DFT results

- PbMn₂Br₆, Cl on the Br site (ClBr) (next to 3 Mn) in a sheet, 1/18 substitution: r2SCAN total spin magnetic moment of the cell 30 μB, largest local spin magnetic moment μ_spin 4.622 μB
- Zr4V2C3N3 [P3m1], Co substituting for V (next to 6 N), 1 in 6: r2SCAN (remark: doubtful) total spin magnetic moment of the cell 5.375 μB